First-principles data

breakdown of Ti(CH3)(NH2)Cl3 already adsorbed on N/Ti-terminated TiN(100) into Ti(NH2)Cl3* and CH3*
functional: harmonic transition-state theory on r²SCAN+rVV10//rev-vdW-DF2
remark: the same calculation in rev-vdW-DF2 missed its lab check on barriers
log10 of the forward rate constant in s⁻¹ (200 °C): -0.2
log10 of the forward rate constant in s⁻¹ (300 °C): 1.9
log10 of the forward rate constant in s⁻¹ (400 °C): 3.4
log10 of the backward rate constant in s⁻¹ (300 °C, per site at unit coverages): -2.6

silicon-I, W at an interstitial site, electrically neutral
functional: r²SCAN + T-matrix and Boltzmann transport
remark: this method missed its lab check
threshold defect concentration (lowering the lattice thermal conductivity at 300 K by 10%): 1.7e+18 cm⁻³
threshold defect concentration (lowering the lattice thermal conductivity at 300 K by 50%): 2.7e+19 cm⁻³

amorphous InGaZnO4 of low density (5.53 g/cm³), Ga atom (neighbours O at 1.84, 1.84, 1.89, 1.98 and 2.15 Å; nearest metal Zn at 3.03 Å; 2.56 Å from the defect) at interstitial H (charge +1; as a hydroxyl; nearest metals Zn at 2.4 Å, Ga at 2.6 Å, Ga at 2.6 Å, In at 3.1 Å and Zn at 3.2 Å)
functional: HSE06 ΔSCF on r²SCAN geometries
remark: not checked against measurements; a learned potential made the glass; without the cell's charged background, about 0.2 eV higher per unit of positive charge
core-level Ga 2p binding-energy shift (relative to its element's mean in the defect-free film): -0.07 eV

low-cristobalite SiO2(101) with surface Si–CH3 species at an areal density of 4.9 nm⁻², F atom (in ClF, which has no bond to the surface; bonded to Cl) of reacted ClF3 (split into ClF (with no bond to the surface), CH3F (with CH3 from the slab, with no bond to the surface) and F (on Si)), at a coverage of 0.61/nm²
functional: r²SCAN ΔSCF on r²SCAN+rVV10 geometries
remark: not checked against measurements; other products may be lower; less sure, as electrons probably drifted into a level that the hole pulls down
core-level F 1s binding-energy shift (relative to F bonded to Cl in gaseous ClF3, the mean over its unlike such atoms): -1.01 eV
final-state (screening) part of the F 1s shift (relative to F bonded to Cl in gaseous ClF3, the mean over its unlike such atoms): -0.74 eV

unsupported (101) nanosheet comprising 6 cationic layers of orthorhombic Pca21-HfO2, polar c axis, 1 O²⁻ moved from the negative face to the positive face per 1×2 surface supercell of 73 Å²
functional: HSE06 on r²SCAN+rVV10 geometries
remark: not checked against measurements; the k-mesh can miss a band edge
ionisation energy (polarization's positive face): 7.15 eV
ionisation energy (polarization's negative face): 6.85 eV
electron affinity (polarization's positive face): 2.09 eV
electron affinity (polarization's negative face): 1.78 eV
computed band gap (counting any surface states): 5.1 eV

LuNiAl4 (Cmcm), r2SCAN structure, axes a < c < b
functional: HSE06 + Boltzmann transport with a constant relaxation time
remark: the same calculation in r2SCAN missed its lab check on Hall coefficients for a constant mean free path; so anisotropic that a polycrystal's value can lie far from the mean
ordinary weak-field Hall coefficient at 295 K (negative if electron-like) (field along a): 1.54 ×10⁻¹⁰ m³/C
ordinary weak-field Hall coefficient at 295 K (negative if electron-like) (field along b): 1.14 ×10⁻¹⁰ m³/C
ordinary weak-field Hall coefficient at 295 K (negative if electron-like) (field along c): 0.627 ×10⁻¹⁰ m³/C
ordinary weak-field Hall coefficient at 295 K (negative if electron-like) (averaged over directions): 1.10 ×10⁻¹⁰ m³/C

amorphous InGaZnO_x (In/Ga/Zn molar ratio 3/1/1), O atom (bonded to 2 In, 1 Ga and 1 Zn; 3.09 Å from the defect) at an O vacancy (charge +2; the missing O was bonded to 2 In and 2 Zn; nearest metals Zn at 2.2 Å, Zn at 2.7 Å, In at 2.9 Å, Ga at 3.1 Å and Ga at 3.1 Å)
functional: HSE06 on r²SCAN geometries
remark: such values missed their lab check; a learned potential made the glass
quadrupole coupling C_Q of ¹⁷O: 1.67 MHz

extra K atom in porous organosilicate glass (SiCOH) with two methyl groups to three Si, charge state +1, E_F at midgap, averaged over the lowest-energy site of each cell
functional: HSE06 on r²SCAN geometries
remark: not checked against measurements; the glass is a bond-switching model
solution energy (against a free K atom): -2.72 eV